Within DFT-HSE06, neutral antisite Ge on the P sublattice in triclinic La<sub>6</sub>GeP<sub>2</sub>Te<sub>3</sub> in P-1 (36-atom supercell) is found to have a density of states within about 0.4 eV of the Fermi level of 0.290 states/eV per atom.

Within vdW-DF, Nb2WS5Se in Cm (remark: doubtful: it includes the strain energy of another functional's geometry) is found to have an energy of formation of -1.04 eV per atom.